r2SCAN predicts that C15 HfZn2 has a total magnetic moment per atom of 0.34 μB/atom.